1. α-cristobalite SiO2(101) with 4.9 single silanols per nm², adsorbed product of the step O-Cu(hfac)* + N2H4 → O-Cu(NHNH2)* + Hhfac (earlier: Cu(hfac)2 binds at O-H and loses hfac as Hhfac), coverage 0.61 per nm²: r2SCAN on r2SCAN+rVV10 geometries (remark: the product may have lower forms) change in vacuum level on adsorption (after minus before) -0.32 eV